Calculated properties

Compound & Space group & System & Theory & Remark & Result \\
\hline
cubic SrTiO3 & Pm-3m & P on Ti's site & r2SCAN with HSE06 band edges & this method missed its lab check & most positive stable charge state 1 e; lowest thermodynamically stable charge state 0.00 e \\
single Ag atom adsorbed on the H-passivated Si(100)-2×1 surface with one H per dimer atom & - & - & r2SCAN+rVV10 & this method missed its lab check on barriers; it lies within the top layers, so is no ordinary adatom & E$_{a}$ for hopping along the fast-diffusion direction 0.081 eV; hopping diffusion barrier along the second easiest direction 0.698 eV \\
Rh thermal ALD process [RhCl(CO)$_{2}$]2/O$_{3}$/H$_{2}$ on Rh(211) & - & doses: 10 Pa for 2 s then 100 Pa for 10 s then 100 Pa for 10 s, with 5 s purges & a mean-field microkinetic model on RPBE//rev-vdW-DF2 (worse than guessing on published processes) & this model missed its lab check; every site acts as a step edge in the model; the model has no sink for the precursor's carbon, so any that stays limits growth & minimum temperature of the ALD window, scanned from 50 to 400 °C 50 °C \\
gaseous Co(C2Me2)(CO)2(NO) & - & C2Me2: 2-butyne & PBE0-D3(BJ) & - & r$_{min}$(Co–C), centre to ligand 1.782 angstrom; max. Co-C bond length (central atom to ligand) 2.129 angstrom; Co-N bond distance, center to ligand 1.686 angstrom; partial charge on the central Co from IAO population analysis 0.77 e; Q$_{Bader}$ of the central Co 0.72 e \\
bare Mo(110) & - & reaction Mo(PhEt)2 → Mo(PhEt)* + PhEt* (Mo(PhEt)2 = bis(ethylbenzene)molybdenum) at a full inhibitor layer of butanethiol (bound by BuSH → C4H9S* + ½ H2; 5.9 per nm²), less one molecule per cell,, 1.54 nm² cell, gas at 10 Pa & transition-state theory on rev-vdW-DF2//r2SCAN+rVV10 & not checked against measurements; a structure isn't fully relaxed; from a constrained structure, not a true saddle; the final products' energy is unknown; the inhibitors move aside, over an unknown barrier; with estimated vibrations & log10 of net reaction events per site per second at 150 °C, disregarding competing reactions -96.8; log10 of net reaction events per site per second at 250 °C, disregarding competing reactions -78.5; log10 of net reaction events per site per second at 350 °C, disregarding competing reactions -66.0 \\
single Zn adatom on freestanding single-layer h-BN with an N-centred tetravacancy (central N and its three neighbours removed) & - & at its landing site & r2SCAN+rVV10 & this method missed its lab check & distance from the sheet's mid-plane 0.06 angstrom \\
Ir(111) surface under thermal ALD of Ir with IrCl3, O2 and NH3 supplied in turn & - & doses: 10 Pa for 2 s then 100 Pa for 10 s then 100 Pa for 10 s, with 5 s purges & a mean-field microkinetic model on optB88-vdW//rev-vdW-DF2 (worse than guessing on published processes) & this model missed its lab check; unlimited, CVD-like growth from an endless supply of gas; the outcome rests on a by-product's vapour pressure, which is very unsure & net Ir gain per ALD cycle at a substrate temperature of 400 °C 1500 atoms/nm² \\
gaseous MoCpCl(CO)2⁺ & - & doublet, cation of: dicarbonylchloro(cyclopentadienyl)molybdenum & ωB97X-D3(BJ) & - & shortest centre–ligand Mo–C bond distance 2.045 angstrom; longest center-to-ligand Mo–C distance 2.354 angstrom; d(Mo–Cl) 2.228 angstrom; angle C-Mo-C 85 °; C-Mo-Cl bond angle (min.) 101 °; maximum bond angle θ(C-Mo-Cl) 102 ° \\
alpha-quartz SiO$_{2}$ & - & P-H pair (P$_{Si}$–H$_{i}$), charge +1, spin 1/2, about C1 symmetry, nucleus: P with 3 O at 1.51 to 1.55 Å, part of the defect and with the most spin & DD-PBE0 on HSE06 geometries & this charge is never the stable one; the isotropic part lacks core polarization & ³¹P Fermi contact hyperfine constant 2666 MHz; ³¹P anisotropic hyperfine coupling constant b (A∥ = a + 2b) 197 MHz \\
splitting of a free SiHFI$_{2}$ molecule into neutral SiHFI and I fragments & - & - & CCSD(T)//ωB97X-D3(BJ) & not checked against measurements & BDE at 0 K 3.12 eV \\
α-AlF3(01-12) with one added AlF3 unit & - & ligand transfer F* + SiCl4 → Cl* + SiFCl3, which hands Cl to the added Al atom (originally bonded to 5 F), 1.92 nm² cell & HSE06-D3(BJ)//r2SCAN+rVV10 & r2SCAN+rVV10 missed its lab check on barriers; a higher saddle may lie on the way; the barrier may be largely the molecule's release from another site & activation energy E$_{a}$, referenced to the adsorbed state 1.29 eV; energy of the TS referenced to the separated reactants 0.62 eV; E$_{a}$,rev (from the adsorbed products) 1.04 eV \\
ZnO with 33.3% cation-site Mg doping in the layered-hexagonal (h-BN-type) phase, layers held planar & - & epitaxially strained to the (0001) plane of the wurtzite phase at +2% biaxial strain, single Zn$_{32}$Mg$_{16}$O$_{48}$ SQS & HSE06 on r2SCAN+rVV10 geometries & not checked against measurements & valence band maximum relative to that of the wurtzite film, aligned at the anions 0.15 eV; conduction-band edge referenced to that of the wurtzite film, with anion-site alignment 0.47 eV \\
the reaction Ni(CH3CH(CH3)NC(CH2)NCH(CH3)CH3)* → Ni* + CH3CH(CH3)NC(CH2)NCH(CH3)CH3* on Si-terminated NiSi2(111) & - & - & optB88-vdW//rev-vdW-DF2 & the same calculation in rev-vdW-DF2 missed its lab check; no saddle was found on the path & ΔE$_{max}$ of the proposed path vs. adsorbed reactant 0.23 eV \\
an α-In2Se3-type monolayer of In2Se3 & - & at +1% biaxial strain, uniform polarization reversal at fixed lattice & DFT-LDA & not checked against measurements & switching barrier 47.01 meV per 5-atom cell \\
Ru(0001), with a full layer of H in fcc hollows & - & surface Ru atom (bonded to 2 H and 9 Ru, and to Hf of the adsorbate; level with the adsorbate-free surface's top heavy atom; one of 2 alike) beside intact adsorbed Hf(NMe2)4, coverage 0.99 per nm² & RPBE ΔSCF on r2SCAN+rVV10 geometries & its lab check passed, but had no case like this; partly dissociated, with a bond stretched by over 18%; a bond of the surface opens & Ru 3d5/2 XPS peak position on a Fermi-referenced binding-energy scale calibrated with one measured line 279.71 eV; Ru 3d5/2 CLS relative to the substrate component -0.29 eV \\
the gas-phase dissociative ionization e⁻ + PdCpF → PdCp⁺ + F + 2 e⁻ & - & - & ωB97M-V//ωB97X-D3(BJ) & not checked against measurements; a ground state's spin is unsure & reaction threshold energy from thermochemistry at 0 K 10.56 eV \\